formula & symmetry & functional & Voigt–Reuss–Hill shear modulus [GPa] & E$_{VRH}$ [GPa] & polycrystalline Poisson's ratio ν (Hill average) & longitudinal wave velocity of the polycrystalline aggregate [km s⁻¹] & polycrystalline shear wave velocity [km s⁻¹] & Debye characteristic temperature from elastic data [K] \\
\hline
Ta$_{6}$AgPd$_{3}$ & Amm2 & EAM (force field) & 49.09 & 133.4 & 0.358 & 3.941 & 1.852 & 238.8 \\